According to r2SCAN on HSE06 geometries, a defect pair of a Ta substitutional on Hf and a Sc substitutional on Hf in o-hafnium oxide in Pca21 (charge +1, spin 1/2, about C1 symmetry, nucleus: O with 1 Sc at 2.15 Å and 2 Hf at 2.24 Å, with the most spin) (remark: the electron may be partly the host's own; in a test radical the isotropic part was over 25% off the all-electron value) has an isotropic hyperfine parameter a for ¹⁷O of -87.3 MHz and an anisotropic ¹⁷O hyperfine coupling constant b (A∥ = a + 2b) of -108 MHz.